Simulation summary

CCSD(T) with measured sublimation enthalpies gives the reaction Mo((CH3)3CN)2Cl2(g) + 3/4 (CH3)2NNH2(g) → Mo(s) + 5/2 CH3C(CH3)NH(g) + 3/4 CH3NCH2(g) + 1/4 CH3CN(g) + 2 HCl(g) a ΔH_rxn(298 K) of 1.93 eV.

ωB97M-V with measured sublimation enthalpies gives the reaction 1/2 [RuCl2(CO)3]2(g) → Ru(s) + Cl2(g) + 3 CO(g) (remark: this method missed its lab check) a ΔH_rxn(298 K) of 3.68 eV.